First-principles data

Ti3ZnN in Cmcm, No. 63, interstitial S atom (S_i)
functional: r2SCAN
remark: with one N atom pushed out of its site, with the framework broken
binding energy of a single interstitial S atom: 0.12 eV

Ge2Te3 in R-3m, No. 166
functional: r2SCAN+rVV10
sliding energy barrier: 2.95 meV Å⁻²
barrier height for layer gliding (at the higher-barrier gap where there are two): 2.95 meV Å⁻²

clinopyroxene-type LiVO3(110) surface
functional: HSE06, as a correction to r2SCAN+rVV10
remark: about 0.8 eV less on a face of like energy
E_vac − E_VBM (HSE06): 9.76 eV
electron affinity (EA) from the HSE06 hybrid functional: 5.12 eV

PbSe2(001) surface in I4/mcm, No. 140
functional: r2SCAN+rVV10
E_surf: 0.45 J/m²

Zr8V15SbO56 in R3, No. 146
functional: r2SCAN
formation energy from the elements: -2.83 eV/atom

Pd2HfGa(20-21) surface in P63/mmc, No. 194
functional: r2SCAN
E_surf: 1.86 J/m²

ZnBeGe2N4 in I-4, No. 82
functional: r2SCAN+rVV10
B0: 200 GPa

La4Ti5Si4O22 in C2/m, No. 12
functional: r2SCAN+U
B0: 156 GPa

PaMnSi2(101) surface in Pnma, No. 62
functional: r2SCAN+rVV10
work function: 3.83 eV

CaCuSn3 in I4mm, (100) surface
functional: r2SCAN
E_surf: 0.45 J/m²

In7VAs8S32 in I-4, No. 82
functional: r2SCAN+rVV10
computed energy gap: 1.09 eV

Mg4O3(OH)2 in P-3m1, No. 164
functional: the RPA on parting layers (on PBEsol's orbitals, with r2SCAN+rVV10's spacing and relaxation)
RPA interlayer binding energy: 19.3 meV Å⁻²

Mn4FeGe in C2/m, No. 12
functional: r2SCAN
mass density: 7.16 g/cm3
signed distance to the hull of all other phases (positive above): 27 meV per atom
cohesive energy: 3.66 eV/atom
D(EF): 0.37 per eV per atom

PrLuO3 in Pnma, No. 62
functional: r2SCAN
average volume per atom: 14.5 Å^3/atom

RhW7S16 in Amm2, No. 38
functional: rev-vdW-DF2
mass density: 7.27 g/cm3
signed distance to the hull of all other phases (positive above): 98 meV per atom
D(EF): 0.11 per eV per atom

Sc3MgAl in Cmcm, No. 63
functional: r2SCAN+rVV10
area-weighted mean surface energy from the Wulff construction: 1.445 J/m²
area fraction of the dominant facet family in the Wulff shape: 28 %
flatness of the equilibrium crystal habit: 1.02
elongation ratio of the Wulff shape: 1.03
formation energy ΔEf for a 5 nm crystallite: 0.022 eV/atom